First-principles data

* Li6LaAs3 (space group R-3m): hybrid DFT (HSE06) calculated smallest direct band-gap energy E_g,dir 1.49 eV, calculated electronic band gap E_g with SOC included 0.85 eV
* Ba13Se9S3 (space group R3): r²SCANh calculated smallest direct band-gap energy E_g,dir 0.24 eV, mass density 4.63 g/cm³, formation energy with respect to competing phases 21 meV atom⁻¹
* V3As2O9 (space group P4bm): r²SCAN+U calculated smallest direct band-gap energy E_g,dir 2.61 eV, calculated electronic band gap E_g with SOC included 2.54 eV
* BrHOSn (space group Pbam, #55): r²SCAN+rVV10 calculated smallest direct band-gap energy E_g,dir 2.65 eV
* Cd5SeS4 (space group R3m): hybrid DFT (HSE06) calculated smallest direct band-gap energy E_g,dir 1.71 eV
* Al2FeO4 (space group I41/amd, #141): r²SCAN+U+rVV10 calculated smallest direct band-gap energy E_g,dir 2.94 eV
* Lu2RuO6 (space group I41/acd): DFT (r2SCAN) calculated smallest direct band-gap energy E_g,dir 0.79 eV
* HfO2 (space group P21/m, #11): r²SCAN+rVV10 calculated smallest direct band-gap energy E_g,dir 5.48 eV; vs measured: HfO2 (phase not stated): smallest direct gap 5.9 eV
* P4Sb2Zn3 (space group Pna21, #33): r²SCAN+rVV10 calculated smallest direct band-gap energy E_g,dir 1.60 eV
* PtTi2O6 (space group Cmmm): DFT (r2SCAN) calculated smallest direct band-gap energy E_g,dir 0.32 eV
* YB3O6 (space group P-1): hybrid DFT (HSE06) calculated smallest direct band-gap energy E_g,dir 7.64 eV
* LiPSr (space group P63/mmc, #194): DFT (r2SCAN) calculated smallest direct band-gap energy E_g,dir 1.86 eV